Computed values

Q: What does HISS+SOC give for indium antimonide (InSb) [P-6m2, hexagonal] (lattice parameters set to InBi values)?
A: The calculated bandgap is 0.00 eV.
In experiments on unstrained InSb (cubic, F-43m), the band gap is 0.18 eV (300 K).

Q: What does DFT-LDA give for Ni₂PtAl₃ [P3m1, trigonal] (ε_biax = +1% in the (10-10) plane)?
A: The calculated bandgap is 0.00 eV.

Q: What does vdW-DF2 give for MgLa2O4 [Cmce]?
A: The calculated bandgap is 3.28 eV.

Q: What does HISS give for Hf₄TaN₄ [I4/m, tetragonal]?
A: The calculated bandgap is 0.00 eV.

Task: estimate the DFT-LDA result for CoNiGeSi [Pm, monoclinic].
Answer: calculated bandgap 0.00 eV

Q: What does evGW@r2SCAN give for PbBe₂ZnSe₄ [Pm, monoclinic]?
A: The calculated bandgap is 1.36 eV.

Q: What does DFT (PBEsol) give for ordered Cu₂Zn₀.₅Cd₀.₅SiS₂Se₂ [P1, triclinic] (uniaxially strained by +1% along [010], zero transverse strain)?
A: The calculated bandgap is 0.69 eV.

Q: What does rVV10 give for C₄H₁₆Cl₆N₂Pt [Immm, orthorhombic] (under uniaxial strain of -0.8% in the [100] direction)?
A: The calculated bandgap is 1.92 eV.

Q: What does HSE06@PBE give for ordered Sn₀.₂₅Ge₀.₅Si₀.₂₅O₂ [Cmmm, orthorhombic]?
A: The calculated bandgap is 3.77 eV.

Q: What does HISS give for FeCoSi [Pnma, orthorhombic] (ε_biax = +1.2% in the (010) plane)?
A: The calculated bandgap is 0.00 eV.

Task: estimate the rev-vdW-DF2 result for ZrPt₂Se₆ [C2/m, monoclinic].
Answer: calculated bandgap 0.21 eV

Q: What does WC give for B19 TiPt (under uniaxial strain of +1.5% in the [010] direction)?
A: The calculated bandgap is 0.00 eV.

Task: estimate the r2SCAN meta-GGA result for Li₃CuCl₄ [R3m, rhombohedral].
Answer: calculated bandgap 2.26 eV

Q: What does HSE06 hybrid DFT give for In₃Ga₄P₆As [Cm, monoclinic]?
A: The calculated bandgap is 1.79 eV.

Q: What does r2SCAN meta-GGA give for TaHf₇N₄ [P3m1, trigonal] (ε_biax = -0.8% in the (0001) plane)?
A: The calculated bandgap is 0.00 eV.

Task: estimate the HSE06+D3(BJ) result for Zr₃Se₂ [I4/mmm, tetragonal] (at 1.5 GPa).
Answer: calculated bandgap 0.00 eV